When Li$_5$Ni$_4$MnO$_{10}$ (P$\bar{1}$) is calculated with r2SCAN+U, the Ni 3d PDOS per atom integrated over occupied states is 8.1, the occupied Ni 3d band center relative to the valence band maximum is -3.47 eV, the Mn 3d PDOS per atom integrated over occupied states is 4.8, the occupied Mn 3d band center relative to the valence band maximum is -5.04 eV, the O 2p PDOS per atom integrated over occupied states is 5.1 and the occupied O 2p band center relative to the valence band maximum is -3.58 eV. We ran r2SCAN+U on Li$_2$SrPuCl$_8$ (P$\bar{1}$) and found that its Pu 6d PDOS per atom integrated over occupied states is 2.2, its Pu 5f PDOS per atom integrated over occupied states is 4.8, its occupied Pu 5f band center relative to the valence band maximum is -1.76 eV, its Cl 3p PDOS per atom integrated over occupied states is 5.5 and its occupied Cl 3p band center relative to the valence band maximum is -1.37 eV. When Ag$_2$SbBS$_4$ (Pmn2$_1$) is calculated with DFT-r2SCAN, the Ag 4d PDOS per atom integrated over occupied states is 9.8, the occupied Ag 4d band center relative to the valence band maximum is -3.22 eV, the Sb 5s PDOS per atom integrated over occupied states is 1.8, the occupied Sb 5s band center relative to the valence band maximum is -8.64 eV, the Sb 5p PDOS per atom integrated over occupied states is 2.4 and the B 2p PDOS per atom integrated over occupied states is 2.3. When Ca$_3$Cu$_7$Ag$_2$ (R$\bar{3}$m) is calculated with DFT-r2SCAN, the Cu 3d PDOS per atom integrated over occupied states is 9.8, the E$_F$-referenced center of mass of the occupied Cu 3d partial DOS is -3.00 eV, the Ag 4d PDOS per atom integrated over occupied states is 9.9 and the E$_F$-referenced center of mass of the occupied Ag 4d partial DOS is -5.41 eV. We ran DFT-r2SCAN on MgAuZn$_2$ (I$\bar{4}$m2) and found that its Au 5d PDOS per atom integrated over occupied states is 9.8, its E$_F$-referenced center of mass of the occupied Au 5d partial DOS is -5.41 eV, its Zn 3d PDOS per atom integrated over occupied states is 10 and its E$_F$-referenced center of mass of the occupied Zn 3d partial DOS is -7.93 eV. We ran DFT-r2SCAN on Zr3SiC (Cmcm) and found that its Zr 4d PDOS per atom integrated over occupied states is 3.0, its E$_F$-referenced center of mass of the occupied Zr 4d partial DOS is -2.03 eV, its Si 3p PDOS per atom integrated over occupied states is 3.1, its E$_F$-referenced center of mass of the occupied Si 3p partial DOS is -2.52 eV, its C 2p PDOS per atom integrated over occupied states is 3.3 and its E$_F$-referenced center of mass of the occupied C 2p partial DOS is -2.94 eV. When Na$_2$RaSn (Pmmn) is calculated with DFT-r2SCAN, the Sn 5s PDOS per atom integrated over occupied states is 1.7, the E$_F$-referenced center of mass of the occupied Sn 5s partial DOS is -6.38 eV, the Sn 5p PDOS per atom integrated over occupied states is 4.2 and the E$_F$-referenced center of mass of the occupied Sn 5p partial DOS is -0.94 eV. When queitite (Pb$_4$Zn$_2$Si$_3$O$_{11}$(SO$_4$)) is calculated with DFT-r2SCAN, the Si 3p PDOS per atom integrated over occupied states is 0.9, the occupied Si 3p band center relative to the valence band maximum is -4.45 eV, the S 3p PDOS per atom integrated over occupied states is 1.2, the occupied S 3p band center relative to the valence band maximum is -6.48 eV, the O 2p PDOS per atom integrated over occupied states is 5.1 and the occupied O 2p band center relative to the valence band maximum is -3.00 eV. We ran r2SCAN+rVV10 on CdPoAt (C2/m) and found that its Cd 4d PDOS per atom integrated over occupied states is 10, its occupied Cd 4d band center relative to the valence band maximum is -8.66 eV, its Po 6p PDOS per atom integrated over occupied states is 4.4, its occupied Po 6p band center relative to the valence band maximum is -2.23 eV, its At 6p PDOS per atom integrated over occupied states is 5.5 and its occupied At 6p band center relative to the valence band maximum is -2.26 eV. We ran DFT-r2SCAN on L21 Co$_2$HfSn and found that its Sn 5p PDOS per atom integrated over occupied states is 3.1 and its E$_F$-referenced center of mass of the occupied Sn 5p partial DOS is -3.99 eV. When Ba$_2$PdAu$_3$Ge$_4$ (P$\bar{4}$m2) is calculated with DFT-r2SCAN, the Ba 5p PDOS per atom integrated over occupied states is 6.0, the E$_F$-referenced center of mass of the occupied Ba 5p partial DOS is -13.41 eV, the Pd 4d PDOS per atom integrated over occupied states is 9.3, the E$_F$-referenced center of mass of the occupied Pd 4d partial DOS is -3.04 eV, the Au 5d PDOS per atom integrated over occupied states is 9.6 and the E$_F$-referenced center of mass of the occupied Au 5d partial DOS is -5.06 eV. We ran DFT-r2SCAN on La2TiO5 (Pnma) and found that its La 5d PDOS per atom integrated over occupied states is 1.1, its occupied La 5d band center relative to the valence band maximum is -2.17 eV, its La 4f PDOS per atom integrated over occupied states is 0.2, its occupied La 4f band center relative to the valence band maximum is -1.12 eV, its Ti 3d PDOS per atom integrated over occupied states is 2.0 and its occupied Ti 3d band center relative to the valence band maximum is -2.74 eV. When Na3UO4 (P2/c) is calculated with r2SCAN+U, the U 6d PDOS per atom integrated over occupied states is 1.7, the occupied U 6d band center relative to the valence band maximum is -3.84 eV, the U 5f PDOS per atom integrated over occupied states is 2.6, the occupied U 5f band center relative to the valence band maximum is -1.54 eV, the O 2p PDOS per atom integrated over occupied states is 4.9 and the occupied O 2p band center relative to the valence band maximum is -2.78 eV. We ran r2SCAN+rVV10 on Cs2AgLuCl6 (Fm-3m) and found that its Cs 5p PDOS per atom integrated over occupied states is 6.0, its occupied Cs 5p band center relative to the valence band maximum is -6.87 eV, its Ag 4d PDOS per atom integrated over occupied states is 9.9, its occupied Ag 4d band center relative to the valence band maximum is -1.49 eV, its Lu 5d PDOS per atom integrated over occupied states is 1.8 and its Lu 4f PDOS per atom integrated over occupied states is 14. We ran r2SCAN+rVV10 on C$_9$H$_7$ClO$_2$ (P2$_1$/c) and found that its C 2p PDOS per atom integrated over occupied states is 2.6, its occupied C 2p band center relative to the valence band maximum is -3.61 eV, its H 1s PDOS per atom integrated over occupied states is 0.7, its occupied H 1s band center relative to the valence band maximum is -5.72 eV, its O 2p PDOS per atom integrated over occupied states is 4.7 and its occupied O 2p band center relative to the valence band maximum is -3.91 eV. We ran r2SCAN+U on Co2P3O10 (C2/c) and found that its Co 3d PDOS per atom integrated over occupied states is 7.0, its occupied Co 3d band center relative to the valence band maximum is -3.88 eV, its P 3p PDOS per atom integrated over occupied states is 1.1, its occupied P 3p band center relative to the valence band maximum is -6.49 eV, its O 2p PDOS per atom integrated over occupied states is 5.1 and its occupied O 2p band center relative to the valence band maximum is -4.03 eV.